According to HSE06-D3(BJ)//r²SCAN+rVV10, the reaction O-HfCl3* + N2H4 → O-HfCl2(NHNH2)* + HCl (co-reactant's ligand exchange; following O-H* + HfCl4 → O-HfCl3* + HCl; the grafted Hf is bonded to one O and one OH of the surface) on α-cristobalite SiO₂(101) with 4.9 single Si-OH groups per nm² (1.63 nm² simulation cell) (remark: r2SCAN+rVV10 missed its lab check on barriers; the saddle may be that of another motion) has an activation energy from the adsorbed state of 1.55 eV, a relative energy of the transition state (zero = separated reactants) of 0.16 eV, a barrier for the back reaction of the adsorbed products of 0.02 eV and an overall energy barrier including desorption (largest rise from any state to a later one) of 1.89 eV.